| compound | symmetry | method | width of the photon-energy range with hyperbolic dispersion [eV] | average imaginary part of the interband relative permittivity (800–2500 nm) |
|---|---|---|---|---|
| Sr$_{2}$MgPd$_{4}$Bi$_{3}$ | P$\bar{4}$m2, No. 115 | r²SCAN+rVV10 | 0.00 | 29 |
| BaPdZn | P63/mmc | r2SCAN meta-GGA | 0.00 | 23 |